First-principles data

Compound	Space group	Case	Method	Remark	Electron band mass [m_0]	measured
Pb2ZrTiO6	P4/mmm	at 3 GPa	DFT (PBE)	doubtful	0.78	-
barium metaplumbate (BaPbO3)	Imma, No. 74	-1.5% uniaxial strain along [100]	DFT (LDA)	-	0.49	-
27R-silicon carbide	R3m, No. 160	-0.5% biaxial strain in the (0001) plane	DFT (PBEsol)	-	0.39	unstrained SiC (α, P63mc): electron mass = 0.6 m_e (averaged effective mass)
zinc metastannate (ZnSnO3)	C2/m, No. 12	-	DFT (PBEsol)	-	0.17	-
Ba3Ti2SnO9	Cmmm, No. 65	-	PBE+U	doubtful	1.47	-
Sn2GeMgO4	-	2D form, +1.6% uniaxial strain along a shortest lattice vector, other dimensions held	r²SCAN+rVV10	-	1.55	-
cesium calcium bromide (CsCaBr3)	P6_3/mmc, No. 194	-	DFT (r2SCAN)	-	0.71	-
Mo2Se3Te	P-6m2, No. 187	P3m1 order with 15% unlike pairs	DFT (r2SCAN)	doubtful	0.77	-
Mg3CdO4	Pm-3m	+2% biaxial strain in the (001) plane, other dimensions held	DFT (PBEsol)	-	0.24	-
Si5GeN8	Pm, No. 6	-	DFT (PBEsol)	-	0.47	-
CsCl-type cesium auride	-	at 4 GPa	DFT (PBE)	-	0.20	-
GeTiO4	P312, No. 149	-	AM05	-	1.68	-
cubic perovskite barium titanate	-	+1.5% biaxial strain in the (001) plane	optB86b-vdW	-	0.60	BaTiO3 (P4mm): electron mass = 6.5 m_e (n-type)
LiYPCl	R3m, No. 160	-	r²SCAN+rVV10	-	0.79	-
Pb2SnTiO6	Fm-3m, No. 225	at 1.5 GPa	DFT (r2SCAN)	-	0.30	-
HfPt3S8	C2/m, No. 12	-	DFT (LDA)	-	0.46	-
GeSi7	Amm2, No. 38	-0.5% biaxial strain in the (100) plane	optB86b-vdW	doubtful	0.32	-
titanium dioxide(B)	C2/m, No. 12	+3.6% uniaxial strain along [010]	GFN1-xTB (tight binding)	doubtful	2.74	unstrained TiO2 (anatase, I41/amd): electron mass = 1 m_e (smallest effective mass, slightly oxygen-deficient)
Hf2ZrTiO8	C222, No. 21	+1.5% biaxial strain in the (001) plane	DFT (PBEsol)	-	0.89	-
In4AlP5	Imm2, No. 44	-2.4% biaxial strain in the (100) plane	rVV10	-	0.08	-
orthorhombic yttrium chromite	-	+1% biaxial strain in the (100) plane	DFT (PBE)	not the ground state; doubtful	2.25	-
YAlN2	P3m1, No. 156	-	DFT (PBEsol)	-	0.30	-
NaBCl4	Cmcm, No. 63	-	AM05	-	0.47	-
Ba3HfTi2O9	Cmm2, No. 35	-	DFT (PBEsol)	-	0.64	-